- CaCu<sub>6</sub>Ge<sub>2</sub> in P4/mmm: r²SCAN C<sub>abs</sub>/V of a small sphere in water (400–700 nm) 22 μm²/μm³, C<sub>abs</sub>/V of a small sphere in water (700–1350 nm) 5.8 μm²/μm³
- Au8Zn3 in C2/m: r²SCAN C<sub>abs</sub>/V of a small sphere in water (400–700 nm) 26 μm²/μm³, C<sub>abs</sub>/V of a small sphere in water (700–1350 nm) 1.8 μm²/μm³
- Th2AuSi3 in P-6m2: r²SCAN C<sub>abs</sub>/V of a small sphere in water (400–700 nm) 15 μm²/μm³, C<sub>abs</sub>/V of a small sphere in water (700–1350 nm) 4.5 μm²/μm³
- B2 GdZn: r²SCAN C<sub>abs</sub>/V of a small sphere in water (400–700 nm) 19 μm²/μm³, C<sub>abs</sub>/V of a small sphere in water (700–1350 nm) 6.2 μm²/μm³